Formula; Space group; Theory; Compression modulus [GPa]
Ca2HgI4; R-3m, No. 166; vdW-DF2; 10